## the gas-phase oxidative addition IrCl3 + CH4 → IrH(CH3)Cl3
r2SCAN-D4//ωB97X-D3(BJ) results
remark: the same calculation in ωB97M-V missed its lab check on activation energies; part of the path wasn't followed, so the barrier may be higher; strong spin-orbit coupling is left out
enthalpy of activation at 298 K from the separated reactants, triplet pathway: 9.6 kJ/mol

## Pt(MeCp)Me3 adsorbed on Si(111), with one CH3 on each top Si atom, molecular adsorption, coverage 0.87 nm⁻²
RPBE-D3//r2SCAN+rVV10 results
remark: not checked against measurements
E_slab+ads − E_slab − E_ads,free: -0.45 eV